Calculated properties

crystal & space group & theory & r2SCAN-BTE κ_l ∥ a at 300 K [W m-1 K-1] & κ_lat,b (300 K, BTE, r2SCAN) [W m-1 K-1] & lattice thermal conductivity along the c axis at 300 K (BTE, r2SCAN) [W m-1 K-1] & phonon mean free path at 50% cumulative lattice thermal conductivity at 300 K (BTE, r2SCAN) [nm] & κ_L (avg., isotopically pure, 300 K, r2SCAN-BTE) [W m-1 K-1] & 4-phonon to total scattering rate ratio for heat-carrying modes (phonon BTE, r2SCAN, 300 K) [%] \\
\hline
Ga4TiO8 & C2/m & r2SCAN meta-GGA & 5.31 & 17.17 & 7.33 & 33.0 & 10.15 & 10.2 \\